Computed values

the reaction CH2C* + O* → CHC* + OH* on Ru(10-15)
functional: harmonic transition-state theory on RPBE//rev-vdW-DF2
log10 of the forward rate coefficient in s⁻¹ per surface site at 200 °C, for unit coverages of the reactants: -1.3
log10 of the forward rate coefficient in s⁻¹ per surface site at 300 °C, for unit coverages of the reactants: 1.3
log10 of the forward rate coefficient in s⁻¹ per surface site at 400 °C, for unit coverages of the reactants: 3.1
log10 of the reverse reaction rate per site in s⁻¹ at unit coverages and 300 °C: -0.3

CH3CH(a) → CH3(a) + CH(a) on the molybdenum (110) surface
functional: harmonic transition-state theory on rev-vdW-DF2
remark: this method missed its lab check on barriers
log10(k_1/s⁻¹), forward step, T = 200 °C: 3.5
log10(k_1/s⁻¹), forward step, T = 300 °C: 5.3
log10(k_1/s⁻¹), forward step, T = 400 °C: 6.6
log10 of the reverse reaction rate per site in s⁻¹ at unit coverages and 300 °C: -2.7

dissociation of adsorbed Al(CH3)F2 into adsorbed Al(CH3)F and F on Rh(211)
functional: harmonic transition-state theory on r²SCAN+rVV10//rev-vdW-DF2
remark: the same calculation in rev-vdW-DF2 missed its lab check on barriers; the slab's lower magnetic state isn't used
log10(k_1/s⁻¹), forward step, T = 200 °C: 2.6
log10(k_1/s⁻¹), forward step, T = 300 °C: 4.5
log10(k_1/s⁻¹), forward step, T = 400 °C: 5.7
log10 of the reverse reaction rate per site in s⁻¹ at unit coverages and 300 °C: 10.2
log10 of the reaction probability per gas-surface collision at 300 °C: 0.0